A (010) slab of Pb₅SnS₆ in #12 (6.2 Å film) was studied in vdW-DF3-opt1 (remark: doubtful), where its E_vac − EF equals 4.02 eV.